First-principles data

formula & symmetry & method & electron effective mass m* [mₑ] \\
\hline
monoclinic Li$_{2}$Te$_{3}$Th & C2/m & r²SCAN+rVV10 & 0.59 \\
NaOsH2Cl8 & C2/m & r²SCAN+rVV10 & 4.80 \\
triclinic F$_{8}$Sn$_{2}$TlV & P$\bar{1}$ & r²SCAN+U & 12.00 \\
triclinic Br$_{6}$HK$_{2}$Sc & P$\bar{1}$ & r²SCAN+rVV10 & 6.40 \\